Computed values

Q: What does rev-vdW-DF2//r2SCAN+rVV10 give for the reaction [C4H9S]* + AlMe3 → Me* + [C4H9S]AlMe2* (AlMe3 = trimethylaluminium) at a full inhibitor layer of butanethiol (bound by BuSH → C4H9S* + ½ H2; 6.1 per nm²), less one molecule per cell, on bare tungsten(110) (1.48 nm² of surface per supercell) (remark: not checked against measurements; the reference layer relaxed to a lower form)?
A: The reaction energy (from the separated reactants to the adsorbed products) is -0.34 eV.